DFT results

formula, method, remark, activation energy (E_a) relative to the adsorbed reactant state [eV], transition-state energy relative to the gas-phase reactant [eV]
*CH2CCH2 → *CH2CCH + *H over Ru(0001), rev-vdW-DF2, this method missed its lab check, 0.41, -2.17